First-principles data

r²SCAN+rVV10 predicts that the band of the O-H stretch of hydrogen-bonded OH bonded to Si (one mode per cell) at the reacting site before the step Hf-O-H* + Zr(NMe2)4 → Hf-O-Zr(NMe2)3* + HNMe2 (earlier: HfCl4 binds at O-H and loses Cl as HCl, then H2O replaces the grafted group's Cl with OH, releasing HCl (three times)) on Q³ α-cristobalite SiO₂(101) surface (4.9 SiOH nm⁻²) (cell area 1.6 nm²) (remark: such values missed their lab check in r2SCAN+rVV10; rough for a hydrogen-bonded group) has an anharmonic vibrational frequency in the Morse approximation of 3090 1/cm.